Calculated properties

Formula; System; Theory; d(Hf–F) of the new bond in the product [Å]
hydroxylated monoclinic HfO2(001), with 7.6 bridging OH per nm²; etch step *Hf + *OH + HF(g) + NH3(g) → *Hf-F + H2O(g) + NH3(g) (HF turning OH into H2O, with NH3 as the proton's relay), 1.06 nm² cell; r2SCAN+rVV10; 1.95